[r2SCAN] LiPd4O5 [P42/m]: largest atomic moment = 0.21 μB, magnetisation = 0.00 T, lead of parallel spins over the best other order = -5.4 meV per magnetic atom
[r2SCAN] Na2LiMgB6C6 [R3]: bulk modulus = 141 GPa
[r2SCAN] Mg5Al6O14 [P2/m]: energy of formation = -3.16 eV per atom
[r2SCAN] ZnAlIrO4 [Imma]: calculated band gap = 1.37 eV
[HSE06] ZnF2 [Pbcn]: calculated least direct gap = 6.22 eV, density = 4.94 g/cm³, energy above competing phases = 5 meV/atom [experiment: ZnF2 (P42/mnm): band gap 7.0 eV; ZnF2 (phase not stated): density 4.95 g/cm³ (tetragonal)]
[r2SCAN] chromium(II) telluride [R-3m]: density = 6.28 g/cm³, energy above competing phases = 34 meV/atom, cohesive energy = 3.24 eV/atom, states at Fermi level = 0.36 per eV per atom
[r2SCAN] Ta5W4B2(131) slab [Cmmm]: work function = 4.42 eV
[r²SCAN+U] K2NiO3 [Cmcm]: volume = 17.6 Å³ per atom